formula	case	functional	remark	result
amorphous In-Ga-Zn oxide (In:Ga:Zn = 1:4:1)	Ga atom (bonded to 5 O; 3.78 Å from the defect) at an O vacancy (charge 0; the missing O was bonded to 2 Ga and 1 Zn; nearest metals Ga at 1.6 Å, Zn at 1.7 Å, Ga at 2.2 Å, Ga at 2.6 Å and In at 3.3 Å)	HSE06 on r2SCAN geometries	such values missed their lab check; a learned potential made the glass	⁷¹Ga QCC (C_Q) 15.1 MHz
a-GaZnO (Ga:Zn = 1:1)	Ga atom (bonded to 5 O at 1.82 to 2.28 Å), defect-free, melt-quenched sample 3	r2SCAN	such values missed their lab check; a learned potential made the glass	⁷¹Ga QCC (C_Q) -29.5 MHz; electric field gradient asymmetry parameter 0.55